Calculated properties

When ZnSrAsF in P4/nmm is calculated with r2SCAN, the average net Bader charge per Sr atom is 1.61 e, the average net Bader charge per Zn atom is 0.52 e, the average net Bader charge per As atom is -1.26 e and the average net Bader charge per F atom is -0.87 e.

We ran r2SCAN on Al9Co3La2 in C2/c and found that its average net Bader charge per La atom is 1.13 e, its average net Bader charge per Co atom is -2.68 e and its average net Bader charge per Al atom is 0.64 e.

We ran r2SCAN+rVV10 on CdC10N2H8Br2 in Cmmm and found that its average net Bader charge per N atom is -1.33 e, its average net Bader charge per H atom is 0.09 e, its average net Bader charge per Cd atom is 1.15 e, its average net Bader charge per C atom is 0.21 e and its average net Bader charge per Br atom is -0.64 e.

We ran r2SCAN+rVV10 on TiAuCsSe3 in C2/m and found that its average net Bader charge per Cs atom is 0.83 e, its average net Bader charge per Au atom is -0.18 e, its average net Bader charge per Ti atom is 1.68 e and its average net Bader charge per Se atom is -0.77 e.

When CrW4Nb3 in P4/mmm is calculated with r2SCAN, the average net Bader charge per Nb atom is 0.69 e, the average net Bader charge per W atom is -0.58 e and the average net Bader charge per Cr atom is 0.27 e.

We ran r2SCAN+rVV10 on InKSiS4 in Cmcm and found that its average net Bader charge per K atom is 0.83 e, its average net Bader charge per In atom is 1.38 e, its average net Bader charge per Si atom is 2.71 e and its average net Bader charge per S atom is -1.23 e.

When Nb3Se4 in P6_3/m is calculated with r2SCAN, the average net Bader charge per Nb atom is 1.24 e and the average net Bader charge per Se atom is -0.93 e.

We ran r2SCAN+rVV10 on LaBaTe2 in P6_3/mmc and found that its average net Bader charge per Ba atom is 1.27 e, its average net Bader charge per La atom is 1.60 e and its average net Bader charge per Te atom is -1.43 e.